DFT results

r2SCAN gives the Mo_Zn defect in zincite (ZnO) (net charge: +3, unpaired electrons: 1) a d(Mo–O) for the 5th nearest O atom of 2.18 angstrom and a k_stretch(Mo–O) for the 5th nearest O of 1.6 eV/Å².